Relaxed structures from a DFT study of a Ga vacancy near the interface of SiO2 on GaN(1-100)

They can include metastable forms and reference structures, such as a clean host or a free molecule. Learned potentials proposed many of the starting structures, and made any amorphous part.

A periodic cell (Ga79H4N80O70Si35, charge +4, net moment 1 μB), relaxed in r2SCAN:
268
Lattice="12.7344 0 0 0 10.3688 0 -0.7418 0.9081 25.2844" pbc="T T T"
N 10.88 4.712 0.384
Ga 10.873 2.764 0.507
Ga 1.431 2.828 0.603
N 1.403 4.756 0.625
N 4.568 4.851 0.599
Ga 10.936 7.922 0.598
Ga 1.389 8.019 0.55
N 10.836 9.874 0.6
N 1.481 10.009 0.557
Ga 4.619 2.905 0.716
N 7.709 4.615 0.682
Ga 7.737 8.022 0.675
Ga 4.552 8.072 0.792
N 4.621 10.025 0.823
Ga 7.708 2.707 0.873
N 7.698 9.994 0.898
N 12.515 2.084 1.263
Ga 12.519 0.151 1.417
Ga 9.346 5.394 1.483
Ga 12.479 5.383 1.471
Ga 2.955 5.515 1.533
N 12.55 7.351 1.517
Ga 6.167 5.443 1.623
N 9.343 7.324 1.616
Ga 9.36 0.19 1.686
Ga 2.969 0.262 1.655
N 9.425 2.147 1.714
N 2.972 2.226 1.651
N 2.917 7.439 1.668
N 6.159 7.381 1.682
Ga 6.147 0.273 1.818
N 6.108 2.223 1.821
Ga 3.249 2.992 3.309
Ga 9.13 2.951 3.35
N 12.501 4.86 3.314
N 12.521 9.826 3.272
N 2.982 4.839 3.419
N 9.331 4.806 3.409
Ga 12.528 7.861 3.363
N 6.148 4.816 3.492
Ga 2.926 8.016 3.493
Ga 6.155 8.019 3.507
Ga 9.354 7.955 3.451
N 2.933 10.022 3.498
N 9.365 9.954 3.516
Ga 6.159 2.876 3.591
N 6.143 9.975 3.608
Ga 1.293 5.384 4.301
Ga 10.994 5.38 4.314
Ga 1.26 10.433 4.323
Ga 11.032 10.398 4.326
Ga 7.777 0.213 4.449
Ga 4.555 5.489 4.412
Ga 7.752 5.465 4.403
N 1.364 7.366 4.424
N 4.536 7.421 4.425
N 7.757 7.396 4.421
N 10.939 7.359 4.4
Ga 4.524 0.238 4.453
N 4.523 2.208 4.461
N 7.795 2.189 4.457
N 0.382 1.902 4.744
N 11.874 1.891 4.742
N 1.345 4.789 6.195
N 4.547 4.812 6.24
N 7.755 4.799 6.235
N 10.935 4.783 6.206
Ga 10.947 7.987 6.236
N 1.333 9.977 6.221
N 10.957 9.967 6.226
Ga 4.531 2.869 6.283
Ga 7.768 2.856 6.286
Ga 1.355 7.996 6.252
Ga 4.536 8.029 6.272
Ga 7.754 8.018 6.263
N 4.53 9.984 6.277
N 7.756 9.974 6.278
Ga 1.264 2.883 6.374
Ga 10.998 2.876 6.385
N 2.909 2.199 7.126
Ga 2.938 5.442 7.14
N 6.15 2.206 7.155
N 9.369 2.193 7.169
Ga 6.157 5.438 7.158
Ga 9.348 5.43 7.164
Ga 12.506 5.44 7.176
N -0.21 7.381 7.229
N 2.941 7.393 7.213
N 6.14 7.387 7.168
N 9.358 7.379 7.171
Ga 2.926 10.607 7.154
Ga 6.145 10.615 7.155
Ga 9.36 10.599 7.163
Ga 12.509 10.591 7.218
N 12.499 2.185 7.354
Ga 2.94 2.842 8.982
Ga 6.162 2.845 8.992
Ga 9.339 2.834 9.048
N -0.23 4.805 9.029
N 2.937 4.795 8.977
N 6.161 4.794 8.997
N 9.349 4.781 9.007
Ga 6.143 8.009 9.006
Ga 9.364 8.015 9.004
N -0.229 9.947 9.043
N 2.936 9.978 9.005
N 6.142 9.963 8.985
N 9.346 9.975 9.005
Ga -0.248 2.856 9.124
Ga -0.202 7.999 9.09
Ga 2.939 8.023 9.065
N 1.379 2.174 9.926
N 4.552 2.182 9.869
Ga 4.547 5.437 9.871
Ga 7.762 5.403 9.946
Ga 1.363 5.461 9.935
N 7.754 7.356 9.873
Ga 1.345 10.585 9.932
Ga 4.561 10.597 9.867
Ga 7.729 10.621 9.891
N 7.729 2.206 9.957
N 10.899 2.196 10.016
Ga 10.913 5.417 9.988
N 4.54 7.391 9.98
N 10.934 7.368 9.986
Ga 10.919 10.609 9.96
N 1.393 7.406 10.11
Ga 1.346 2.895 11.687
Ga 4.576 2.862 11.666
N 4.549 4.804 11.683
Ga 7.775 8.019 11.657
N 7.696 9.967 11.7
Ga 7.715 2.83 11.826
Ga 10.912 2.855 11.849
N 1.352 4.84 11.753
N 7.781 4.77 11.809
N 10.901 4.797 11.837
Ga 4.571 7.981 11.832
Ga 10.939 7.996 11.814
N 1.37 9.92 11.823
N 4.537 9.939 11.754
N 10.932 9.948 11.777
Ga 1.376 7.978 12.04
Ga 2.954 10.72 12.378
N -0.17 2.15 12.649
N 2.957 2.225 12.556
N 6.237 7.32 12.626
Ga 9.306 10.585 12.634
N 6.079 2.127 12.73
N 9.311 2.144 12.693
Ga 6.147 5.348 12.663
Ga 2.975 5.381 12.673
N 9.3 7.422 12.681
Ga 6.15 10.549 12.694
Ga -0.237 5.369 12.808
Ga 9.335 5.44 12.841
Ga -0.247 10.565 12.759
N -0.255 7.324 12.95
N 3.096 7.37 13.101
H 9.311 2.411 13.681
Si 2.901 2.849 14.228
O 2.923 4.434 14.197
O 5.939 4.387 14.192
O 5.912 9.479 14.243
O 9.037 9.778 14.213
Si 0.038 2.748 14.295
O -0.128 4.335 14.296
Si 6.356 7.895 14.272
Si 9.189 8.188 14.287
O -0.161 9.618 14.309
Si 5.756 2.811 14.353
O 9.522 5.066 14.6
Si 12.147 8.093 14.567
O 1.52 2.239 14.792
O 4.272 2.267 14.833
Si 3.608 7.434 14.83
O 7.798 7.592 14.921
O 5.172 7.041 14.976
O 10.589 7.822 14.962
H 4.69 9.453 15.045
O 11.636 1.913 15.068
O 6.678 2.098 15.424
O 3.839 9.065 15.544
O 2.734 6.58 15.832
O 0.13 7.397 15.816
Si 9.377 4.712 16.172
O 7.911 4.105 16.425
Si 11.378 2.297 16.626
O 10.405 3.552 16.619
Si 7.315 2.672 16.805
O 8.308 1.456 17.085
O 0.072 2.732 17.229
O 9.584 5.887 17.25
Si 3.897 9.277 17.323
O 10.819 1.033 17.447
Si 0.043 7.646 17.437
Si 2.747 6.487 17.489
O 2.702 10.323 17.488
O 0.307 9.236 17.604
O 3.672 7.779 17.836
O 1.241 6.7 17.998
O 5.263 9.768 18.005
O 6.355 2.936 18.051
O 3.409 5.169 18.113
Si 9.377 1.049 18.192
O 11.435 7.313 18.227
Si 1.397 10.057 18.452
Si 10.081 6.53 18.646
Si 0.441 2.576 18.8
O 9.036 9.979 18.753
O 0.874 1.05 19.079
O 1.621 3.58 19.111
O 4.139 2.824 19.235
O 8.888 7.477 19.171
O 9.378 2.205 19.327
Si 3.117 4.063 19.293
Si 5.721 2.6 19.489
O 1.898 9.065 19.592
Si 5.638 9.912 19.635
O 11.912 2.97 19.697
Si 8.543 8.896 19.83
O 6.035 1.077 19.889
O 10.425 5.568 19.921
O 6.928 9.015 20.026
Si 10.589 2.382 20.397
O 4.317 9.581 20.523
O 6.304 3.501 20.703
O 3.245 4.665 20.774
O 3.291 7.229 20.784
Si 2.919 8.784 20.791
O 10.939 0.896 20.9
O 8.17 5.318 21.177
O 5.52 5.944 21.225
O 9.41 9.114 21.197
Si 9.767 5.046 21.314
O 10.088 3.464 21.48
Si 6.673 4.837 21.523
Si 3.912 5.935 21.469
O 12.051 8.958 21.739
Si 10.722 9.906 21.745
O 2.053 9.109 22.099
O 10.359 5.737 22.695
Si 0.576 9.252 22.746
O 3.487 5.861 23.049
O 0.325 10.844 23.08
O 6.642 4.694 23.158
O 10.546 10.438 23.263
O 8.203 11.004 23.795
O 2.651 11.22 23.813
O 8.263 6.612 23.928
O 5.435 11.05 23.882
Si 9.874 6.472 24.052
O 0.551 8.389 24.114
Si 9.734 1.022 24.229
Si 1.117 1.262 24.206
Si 6.884 5.876 24.218
O 5.629 6.868 24.153
O 10.03 2.6 24.318
O 0.853 2.837 24.32
Si 4.032 6.663 24.323
O 10.427 7.935 24.316
Si 6.868 1.15 24.517
Si 4.037 1.282 24.472
O 4.087 2.882 24.505
O 3.452 8.13 24.517
H 7.062 8.74 24.455
O 6.984 2.728 24.629
H 0.672 6.024 24.948

A periodic cell (Ga79H4N80O70Si35, net moment 1 μB), relaxed in r2SCAN:
268
Lattice="12.7344 0 0 0 10.3688 0 -0.7418 0.9081 25.2844" pbc="T T T"
N 10.881 4.713 0.387
Ga 10.841 2.75 0.535
N 1.414 4.761 0.643
N 4.577 4.845 0.626
Ga 10.925 7.934 0.638
Ga 1.408 8.035 0.596
N 10.845 9.883 0.627
N 1.48 10.021 0.588
Ga 1.469 2.821 0.65
N 7.715 4.616 0.688
Ga 7.739 8.022 0.693
Ga 4.608 2.888 0.801
Ga 4.556 8.068 0.808
N 4.627 10.021 0.826
Ga 7.731 2.704 0.941
N 7.701 9.99 0.9
N 12.516 2.107 1.256
Ga 12.482 5.419 1.413
Ga 12.523 0.187 1.483
Ga 9.336 5.373 1.542
Ga 2.977 5.49 1.599
N 9.343 7.315 1.622
N 12.55 7.381 1.569
Ga 9.353 0.212 1.721
Ga 2.989 0.283 1.694
N 2.992 2.237 1.678
N 9.41 2.16 1.713
Ga 6.173 5.433 1.652
N 2.926 7.426 1.675
N 6.163 7.376 1.687
Ga 6.153 0.27 1.84
N 6.118 2.21 1.831
N 12.509 4.995 3.321
N 2.98 4.817 3.43
N 9.347 4.781 3.409
Ga 12.535 7.989 3.422
N 12.531 9.967 3.356
Ga 9.407 2.835 3.507
Ga 2.955 2.868 3.495
N 6.157 4.807 3.49
Ga 2.945 8.03 3.507
Ga 6.163 8.006 3.528
Ga 9.354 7.973 3.466
N 9.36 9.927 3.518
N 2.966 9.983 3.496
Ga 6.156 2.859 3.607
N 6.153 9.955 3.612
Ga 10.981 0.232 4.376
Ga 1.339 0.259 4.365
N 7.783 2.195 4.439
Ga 1.371 5.418 4.352
Ga 4.554 5.447 4.404
Ga 7.771 5.424 4.391
Ga 10.933 5.405 4.358
N 1.363 7.383 4.418
N 4.544 7.392 4.426
N 7.767 7.369 4.421
N 10.956 7.37 4.393
Ga 7.782 0.236 4.451
Ga 4.538 0.256 4.457
N 10.849 2.131 4.506
N 1.483 2.16 4.473
N 4.544 2.21 4.453
Ga 1.352 2.845 6.237
N 1.365 4.798 6.201
N 4.56 4.798 6.24
N 7.765 4.787 6.231
N 10.939 4.791 6.208
Ga 10.958 8.009 6.239
N 1.364 9.97 6.214
N 10.958 9.956 6.225
Ga 4.55 2.843 6.274
Ga 7.777 2.831 6.268
Ga 10.954 2.837 6.257
Ga 1.371 8.021 6.256
Ga 4.547 8.024 6.27
Ga 7.762 8.015 6.26
N 4.545 9.974 6.274
N 7.765 9.967 6.274
Ga 2.954 5.436 7.144
N 2.956 2.201 7.164
N 6.166 2.2 7.162
N 9.354 2.196 7.203
N 12.521 2.193 7.179
Ga 6.167 5.429 7.152
Ga 9.356 5.423 7.16
Ga 12.519 5.432 7.154
N -0.197 7.38 7.21
N 2.955 7.387 7.205
N 6.151 7.381 7.168
N 9.366 7.374 7.16
Ga -0.205 10.607 7.162
Ga 2.943 10.616 7.161
Ga 6.153 10.612 7.16
Ga 9.372 10.61 7.157
Ga -0.224 2.837 8.998
Ga 2.962 2.84 8.98
Ga 6.167 2.842 8.993
Ga 9.342 2.837 9.035
N -0.22 4.795 8.997
N 2.954 4.798 8.978
N 6.171 4.796 8.993
N 9.353 4.787 9.003
Ga 6.144 8.019 9.008
Ga 9.372 8.019 8.991
N -0.205 9.967 8.997
N 2.954 9.973 8.992
N 6.146 9.969 8.984
N 9.355 9.973 8.992
Ga -0.18 8.02 9.063
Ga 2.956 8.028 9.061
N 1.371 2.179 9.872
N 4.569 2.187 9.871
Ga 4.559 5.443 9.879
Ga 7.768 5.409 9.939
Ga 1.37 5.458 9.915
N 7.765 7.361 9.863
Ga 1.379 10.583 9.942
Ga 4.55 10.595 9.909
Ga 7.739 10.626 9.877
Ga 10.946 10.611 9.916
N 7.738 2.212 9.96
N 10.932 2.201 9.954
Ga 10.93 5.415 9.956
N 4.551 7.393 9.984
N 10.953 7.369 9.956
N 1.401 7.402 10.085
Ga 1.377 2.871 11.646
Ga 7.773 8.036 11.649
Ga 4.552 2.847 11.668
N 1.359 4.834 11.724
N 4.561 4.805 11.683
N 4.53 9.96 11.731
N 7.721 9.98 11.677
N 10.947 9.954 11.732
Ga 7.711 2.835 11.821
Ga 10.939 2.85 11.789
N 7.785 4.777 11.8
N 10.907 4.797 11.808
Ga 4.574 8.026 11.85
Ga 10.956 8.006 11.777
N 1.385 9.934 11.767
Ga 1.411 8.014 12.021
N 2.951 2.228 12.527
N -0.164 2.148 12.62
N 6.25 7.335 12.616
Ga 9.324 10.585 12.6
N 6.087 2.141 12.726
N 9.335 2.149 12.653
Ga 2.983 5.414 12.659
Ga 6.146 5.379 12.658
N 9.32 7.422 12.655
Ga -0.204 10.547 12.7
Ga 6.133 10.547 12.669
Ga 2.96 10.616 12.725
Ga -0.215 5.37 12.758
Ga 9.341 5.44 12.811
N -0.244 7.323 12.914
N 3.1 7.369 13.116
H 9.361 2.424 13.637
Si 2.893 2.865 14.169
O 5.992 4.41 14.19
O 2.883 4.452 14.163
O 6.093 9.539 14.195
O 9.162 9.776 14.198
H 2.887 10.283 14.202
Si 0.035 2.761 14.251
Si 5.755 2.837 14.331
O -0.192 4.343 14.263
Si 6.372 7.966 14.262
Si 9.217 8.18 14.263
O -0.228 9.617 14.278
Si 12.15 8.076 14.52
O 9.466 5.022 14.585
O 1.506 2.3 14.79
O 4.272 2.357 14.83
Si 3.631 7.478 14.896
O 7.829 7.598 14.898
O 10.605 7.751 14.949
O 5.21 7.078 14.956
O 11.644 1.925 15.057
O 6.674 2.143 15.428
O 3.682 8.917 15.689
O 0.168 7.38 15.761
O 2.852 6.447 15.861
Si 9.361 4.709 16.159
O 7.902 4.13 16.513
Si 11.372 2.298 16.602
O 10.389 3.547 16.615
Si 7.277 2.691 16.818
O 8.262 1.47 17.124
O 9.61 5.888 17.234
O 0.046 2.723 17.257
Si 3.896 9.173 17.292
O 10.79 1.038 17.427
Si 0.097 7.596 17.38
Si 2.785 6.423 17.494
O 0.399 9.177 17.568
O 2.797 10.307 17.663
O 1.242 6.599 17.949
O 3.63 7.72 17.979
O 5.29 9.639 18.002
O 6.306 2.934 18.068
Si 9.363 1.073 18.194
O 3.418 5.105 18.178
O 11.477 7.304 18.191
Si 1.433 9.999 18.484
Si 10.115 6.544 18.616
Si 0.428 2.514 18.812
O 9.032 10.017 18.797
O 0.809 0.975 19.076
O 1.633 3.48 19.14
O 8.931 7.506 19.14
O 9.39 2.232 19.329
Si 3.105 4.018 19.348
O 4.142 2.79 19.355
Si 5.728 2.553 19.517
Si 5.627 9.845 19.603
O 11.929 2.946 19.74
O 1.818 9.009 19.677
Si 8.551 8.898 19.839
O 6.037 1.016 19.861
O 10.432 5.595 19.917
O 6.937 8.979 20.048
Si 10.584 2.391 20.417
O 4.306 9.541 20.516
O 6.36 3.433 20.731
O 3.162 4.641 20.83
Si 2.906 8.758 20.822
O 10.898 0.905 20.941
O 3.28 7.206 20.872
O 8.158 5.328 21.144
O 5.48 5.852 21.226
O 9.423 9.092 21.21
Si 9.759 5.077 21.307
O 10.082 3.495 21.478
Si 6.68 4.798 21.533
Si 3.878 5.887 21.522
O 12.06 8.976 21.767
Si 10.717 9.905 21.779
O 2.067 9.123 22.145
O 10.344 5.77 22.687
Si 0.585 9.273 22.783
O 3.472 5.815 23.102
O 0.324 10.862 23.108
O 6.69 4.679 23.158
O 10.534 10.423 23.294
O 2.646 0.881 23.832
O 8.204 11.028 23.81
O 8.259 6.613 23.919
O 5.434 11.08 23.883
Si 9.865 6.478 24.074
O 5.626 6.828 24.122
O 0.545 8.411 24.148
Si 1.112 1.276 24.249
Si 6.892 5.858 24.24
Si 9.737 1.024 24.266
O 10.055 2.599 24.318
O 0.824 2.848 24.339
O 10.432 7.934 24.349
Si 4.036 6.637 24.364
Si 6.865 1.173 24.541
Si 4.038 1.307 24.499
O 4.077 2.904 24.54
O 3.475 8.117 24.522
H 7.043 8.728 24.471
O 6.971 2.747 24.659
H 0.717 6.015 24.964

A periodic cell (Ga79H4N80O70Si35, charge +1, net moment 2 μB), relaxed in r2SCAN:
268
Lattice="12.7344 0 0 0 10.3688 0 -0.7418 0.9081 25.2844" pbc="T T T"
N 10.881 4.715 0.381
Ga 10.844 2.755 0.525
Ga 1.472 2.829 0.636
N 1.416 4.77 0.631
N 4.578 4.85 0.622
Ga 10.921 7.94 0.626
Ga 1.417 8.043 0.585
N 10.848 9.888 0.626
N 1.482 10.027 0.586
N 7.716 4.62 0.682
Ga 7.737 8.027 0.681
Ga 4.614 2.896 0.785
Ga 4.56 8.072 0.798
N 4.629 10.025 0.82
Ga 7.728 2.709 0.924
N 7.703 9.995 0.894
N 12.52 2.119 1.269
Ga 12.48 5.439 1.369
Ga 12.525 0.194 1.462
Ga 9.334 5.379 1.525
Ga 6.175 5.439 1.641
Ga 2.981 5.5 1.585
N 9.344 7.319 1.615
N 12.551 7.393 1.567
Ga 9.351 0.215 1.71
Ga 2.993 0.286 1.682
N 2.993 2.244 1.671
N 9.412 2.165 1.709
N 2.928 7.433 1.672
N 6.166 7.381 1.682
Ga 6.155 0.273 1.831
N 6.119 2.214 1.825
N 12.512 5.046 3.308
N 2.98 4.826 3.425
N 9.349 4.788 3.404
Ga 12.535 7.997 3.415
N 12.53 9.989 3.355
Ga 3.001 2.887 3.472
Ga 9.358 2.852 3.485
N 6.158 4.81 3.485
Ga 2.956 8.033 3.499
Ga 6.164 8.009 3.521
Ga 9.344 7.972 3.455
N 9.352 9.927 3.511
N 2.972 9.988 3.49
Ga 6.157 2.865 3.597
N 6.153 9.958 3.605
Ga 1.351 0.214 4.368
Ga 10.966 0.179 4.38
N 7.78 2.194 4.442
Ga 1.391 5.449 4.358
Ga 7.765 5.431 4.393
Ga 10.916 5.43 4.363
Ga 4.562 5.455 4.404
N 1.365 7.403 4.416
N 4.547 7.397 4.424
N 7.766 7.373 4.419
N 10.956 7.385 4.389
Ga 7.775 0.231 4.452
Ga 4.545 0.253 4.458
N 1.551 2.14 4.505
N 10.763 2.099 4.55
N 4.547 2.211 4.455
N 1.364 4.808 6.195
N 4.561 4.802 6.236
N 7.765 4.79 6.228
N 10.941 4.799 6.203
N 1.366 9.975 6.216
N 10.956 9.957 6.229
Ga 4.557 2.85 6.279
Ga 7.768 2.837 6.275
Ga 1.358 2.868 6.281
Ga 10.944 2.859 6.305
Ga 1.374 8.023 6.267
Ga 4.551 8.026 6.273
Ga 7.76 8.017 6.263
Ga 10.957 8.008 6.251
N 4.546 9.977 6.272
N 7.763 9.969 6.273
N 2.958 2.201 7.158
N 6.165 2.2 7.163
N 9.35 2.195 7.2
N 12.521 2.198 7.176
Ga 2.962 5.443 7.152
Ga 6.167 5.433 7.159
Ga 9.349 5.429 7.168
Ga 12.52 5.443 7.163
N -0.197 7.386 7.211
N 2.957 7.392 7.205
N 6.151 7.383 7.168
N 9.365 7.376 7.161
Ga -0.206 10.605 7.171
Ga 2.95 10.612 7.171
Ga 6.153 10.611 7.168
Ga 9.365 10.605 7.168
Ga -0.224 2.84 9.014
Ga 2.963 2.842 8.991
Ga 6.167 2.843 9.001
Ga 9.339 2.838 9.049
N -0.221 4.795 8.994
N 2.954 4.798 8.974
N 6.171 4.795 8.992
N 9.354 4.787 9.001
Ga 6.144 8.019 9.015
Ga 9.371 8.019 9.001
N -0.205 9.97 8.997
N 2.954 9.973 8.994
N 6.146 9.968 8.985
N 9.355 9.973 8.994
Ga -0.179 8.022 9.075
Ga 2.957 8.028 9.071
N 1.372 2.178 9.87
N 4.568 2.185 9.869
Ga 4.56 5.443 9.886
Ga 7.766 5.409 9.947
Ga 1.37 5.459 9.921
N 7.764 7.36 9.864
Ga 4.551 10.593 9.918
Ga 7.737 10.623 9.886
Ga 10.945 10.609 9.925
N 7.737 2.211 9.96
N 10.931 2.201 9.954
Ga 10.929 5.416 9.964
N 4.551 7.392 9.984
N 10.953 7.369 9.957
Ga 1.38 10.581 9.952
N 1.401 7.402 10.085
Ga 4.552 2.845 11.675
Ga 1.377 2.869 11.654
N 1.359 4.831 11.724
N 4.56 4.802 11.683
Ga 7.773 8.033 11.656
N 4.53 9.957 11.733
N 7.722 9.978 11.68
N 10.947 9.952 11.735
Ga 7.71 2.834 11.829
Ga 10.939 2.849 11.799
N 7.784 4.775 11.799
N 10.906 4.795 11.808
Ga 10.957 8.003 11.787
N 1.384 9.932 11.769
Ga 4.573 8.024 11.859
Ga 1.413 8.013 12.035
N 2.95 2.224 12.527
N -0.164 2.145 12.62
N 6.249 7.332 12.616
Ga 9.324 10.582 12.608
N 6.087 2.137 12.725
N 9.334 2.146 12.655
Ga 2.982 5.412 12.664
Ga 6.145 5.378 12.663
N 9.32 7.419 12.657
Ga -0.204 10.545 12.709
Ga 6.133 10.544 12.677
Ga 2.961 10.613 12.732
Ga -0.215 5.368 12.764
Ga 9.34 5.438 12.817
N -0.244 7.32 12.915
N 3.098 7.366 13.116
H 9.36 2.421 13.64
Si 2.893 2.861 14.174
O 2.881 4.448 14.163
O 5.99 4.405 14.188
O 6.092 9.533 14.197
O 9.161 9.771 14.201
H 2.887 10.274 14.207
Si 0.033 2.757 14.256
Si 5.756 2.833 14.335
O -0.193 4.339 14.263
Si 6.371 7.961 14.267
Si 9.217 8.175 14.269
O -0.226 9.611 14.28
Si 12.151 8.071 14.527
O 9.459 5.013 14.584
O 1.505 2.294 14.789
O 4.272 2.35 14.829
Si 3.631 7.474 14.905
O 7.828 7.591 14.899
O 10.605 7.744 14.95
O 5.209 7.069 14.952
O 11.641 1.917 15.054
O 6.678 2.137 15.426
O 3.685 8.914 15.691
O 0.17 7.373 15.763
O 2.851 6.441 15.865
Si 9.354 4.701 16.16
O 7.894 4.125 16.516
Si 11.365 2.288 16.601
O 10.378 3.534 16.608
Si 7.273 2.684 16.821
O 8.253 1.461 17.13
O 9.61 5.883 17.229
O 0.037 2.72 17.255
Si 3.897 9.171 17.297
O 10.784 1.027 17.422
Si 0.098 7.591 17.383
Si 2.785 6.418 17.5
O 0.4 9.171 17.567
O 2.797 10.305 17.664
O 1.242 6.593 17.954
O 3.628 7.718 17.982
O 5.291 9.636 18.005
O 6.296 2.927 18.067
Si 9.359 1.064 18.194
O 3.423 5.103 18.183
O 11.475 7.3 18.19
Si 1.431 9.998 18.481
Si 10.114 6.538 18.61
Si 0.425 2.512 18.808
O 9.034 10.01 18.804
O 0.805 0.974 19.073
O 1.629 3.48 19.131
O 8.929 7.497 19.141
O 9.39 2.225 19.328
Si 3.102 4.01 19.347
O 4.136 2.78 19.36
Si 5.723 2.545 19.517
Si 5.628 9.84 19.606
O 11.929 2.941 19.744
O 1.813 9.012 19.68
Si 8.549 8.889 19.84
O 6.037 1.011 19.868
O 10.43 5.585 19.91
O 6.937 8.973 20.054
Si 10.582 2.386 20.415
O 4.308 9.533 20.52
O 6.354 3.43 20.731
O 3.158 4.631 20.832
Si 2.905 8.755 20.818
O 3.268 7.2 20.873
O 10.894 0.903 20.952
O 8.155 5.328 21.145
O 5.476 5.853 21.225
O 9.421 9.081 21.215
Si 9.755 5.069 21.296
O 10.077 3.489 21.48
Si 6.675 4.797 21.524
Si 3.873 5.881 21.514
O 12.06 8.969 21.766
Si 10.715 9.896 21.774
O 2.07 9.121 22.148
O 10.34 5.766 22.681
Si 0.586 9.268 22.774
O 3.475 5.811 23.1
O 0.321 10.857 23.107
O 6.687 4.687 23.156
O 10.538 10.408 23.299
O 2.645 0.887 23.829
O 8.211 11.032 23.807
O 8.26 6.628 23.924
O 5.436 11.081 23.879
Si 9.865 6.48 24.058
O 5.627 6.842 24.129
O 0.545 8.409 24.147
Si 1.111 1.278 24.237
Si 6.891 5.868 24.228
Si 9.745 1.023 24.256
O 10.073 2.597 24.32
O 0.816 2.85 24.335
Si 4.035 6.641 24.352
O 10.449 7.927 24.354
Si 6.869 1.176 24.53
Si 4.04 1.31 24.488
O 4.082 2.906 24.532
O 3.467 8.118 24.521
H 7.048 8.739 24.46
O 6.98 2.749 24.65
H 0.727 6.02 24.95
